Computed values

[r²SCAN+rVV10] Bi-doped orthorhombic Pbcn Hf0.5Zr0.5O2 with 12.5% of cation sites doped and charge-compensating O vacancies on 3.12% of O sites, stress-free, Hf14Zr14Bi4O62 SQS supercell, one configuration (remark: not checked against measurements): energy relative to the polar orthorhombic Pca2_1 phase = 54.4 meV per formula unit
[HSE06 on r²SCAN geometries] amorphous InGaZnO4 (cooled at 270 K/ps), Zn atom (bonded to 4 O; 2.61 Å from the defect) at interstitial H (charge +1; as a hydroxyl; nearest metals Zn at 2.6 Å, Zn at 2.6 Å, Zn at 2.7 Å, In at 2.9 Å and Ga at 3.1 Å) (remark: such values missed their lab check; a learned potential made the glass): ⁶⁷Zn NMR quadrupolar coupling parameter C_Q = 35.4 MHz
[r²SCAN+rVV10] amorphous SiO2 surface at a coverage of 4.1 F atoms per nm², Cl atom (bonded to Si of the surface) of reacted BCl3 (split into BCl2 (on O) and Cl (on Si)), coverage 0.69 × 10¹⁴ cm⁻² (remark: one small patch, and a learned potential made the glass; the surface is metastable, as it has a lower form; other products may be lower): adsorbate–surface Cl–Si bond length = 2.03 angstrom, height above the topmost non-hydrogen atom of the adsorbate-free surface = -1.7 angstrom
[r²SCAN+rVV10] ferroelectric o-phase (Pca21) Hf0.5Zr0.5O2 (001) layer between two grounded W (110) contacts, 8 cation monolayers of ordered alloy, misfit taken up by straining the bcc W, abrupt interfaces, no domain walls, 1/2 ML of F added at the top interface (ML = one per outermost cation), upward polarization referred to cubic fluorite (remark: not checked against measurements): out-of-plane electric field in the film (negative when opposite to the polarization) = 1.5 MV/cm
[hybrid DFT (HSE06)] tungsten on the indium site with added hydrogen near the interface of a-HfO2 on a-In3GaZn2O8, z = 3.0 Å into amorphous In3GaZn2O8, with z = 0 at interface 1 (remark: one site in one model; one charge is only metastable; the glass itself may hold the carrier; this method missed its lab check): E(+2/+1) − E_V, with E_V of amorphous In3GaZn2O8 = 2.29 eV
[optB88-vdW//rev-vdW-DF2] C2H2* -> 2 CH* on Si-terminated tetragonal MoSi2(112) (remark: not checked against measurements; the surface itself rearranges): reaction energy for separately adsorbed reactants and products = -0.63 eV
[binary-encounter-Bethe (BEB) theory on Hartree-Fock orbitals with an ωB97M-V threshold] gaseous C5Me5H, name: pentamethylcyclopentadiene: maximum of the total ionization cross section σ_ion(E) for electron collisions = 24.4 Å²
[harmonic transition-state theory on optB88-vdW//rev-vdW-DF2] the reaction Ru(acac)2(CO)2* + H* → Ru(acac)(CO)2* + Hacac* on Ru(10-15), Hacac: acetylacetone (enol), acac: acetylacetonate (remark: the same calculation in rev-vdW-DF2 missed its lab check on barriers; a lower path, on which other bonds change too, may exist; only an estimate, as no saddle converged): lg(k_f/s⁻¹) at 200 °C, site-normalised, unit coverages = 7.7, lg(k_f/s⁻¹) at 300 °C, site-normalised, unit coverages = 8.8, lg(k_f/s⁻¹) at 400 °C, site-normalised, unit coverages = 9.7, log₁₀(k_−1/s⁻¹), reverse step, per site with θ = 1 for each reacting adsorbate, T = 300 °C = -9.9